DFT results

crystal & space group & system & theory & remark & ΔE_sub [eV] \\
\hline
Heusler AlCo2Nb & - & Pb at the Co position, 1 in 16 & vdW-DF2 & doubtful: it includes the strain energy of another functional's geometry & 4.83 \\
Zn5MgSSe5 & #8 & Li at the Zn position (site 1 of 5), 1 in 15 & vdW-DF2 & doubtful: it includes the strain energy of another functional's geometry & -0.17 \\
Ta2MgS4 & #44 & Sb at the S position (4-fold site), 1 in 20 & GGA-PBEsol & - & 3.00 \\
Al6Cu3Ni2Pt & #99 & Co at the Ni position (site 1 of 2), 1 in 8 & MACE-MPA-0 (machine-learned potential) & - & 0.06 \\